With DFT-r2SCAN, we obtain for CoGe₄ [No. 139] a worst-axis ρ_0λ of 15.5 ×10⁻¹⁶ Ω m².
With DFT-r2SCAN, we obtain for Ni₃Sn [No. 59] a CIELAB lightness L* of 80, an a* of -1, a color parameter b* of 11 and a chroma C* of 11.
Calculations on LiZr₂(AsO₄)₃ [No. 167] with DFT-r2SCAN yield an energy above the convex hull of 16 meV atom⁻¹, a cohesive energy (E_coh) of 5.34 eV per atom and a D_calc of 3.71 g/cc.
Calculations on Y2FeCo3 [P63/mmc] with DFT-r2SCAN yield a D_calc of 7.13 g/cc.